Computed values

## added argon atom in amorphous Ru50Ta50, in one cell, at the highest saddle of the easiest endless path, with nearby atoms Ru 2.32, Ta 2.34, Ru 2.39, Ta 2.70 Å away
r²SCAN results
remark: a learned potential made the glass
lowest (imaginary) vibrational frequency of Ar in the frozen host, of three modes: 60 cm⁻¹
intermediate of the three vibrational eigenfrequencies of the Ar atom in a static host: 228 cm⁻¹
argon vibrational wavenumber in the fixed host (highest of three modes): 370 cm⁻¹